Crystal & Space group & System & Theory & Mean atomic volume [Å3/atom] \\
\hline
Ca$_{2}$O$_{6}$SiZr & #123 & 1 + 1 superlattice & BLYP & 12.3 \\
AlInSe$_{2}$ & #123 & 1 + 1 superlattice & DFT-HSE06 & 22.7 \\
CaMgP$_{4}$Pb$_{2}$ & #82 & 1 + 1 superlattice & DFT-r2SCAN & 28.7 \\
zirconium titanate (ZrTiO$_{4}$) & #51 & 2 + 2 superlattice & DFT-PBEsol & 12.8 \\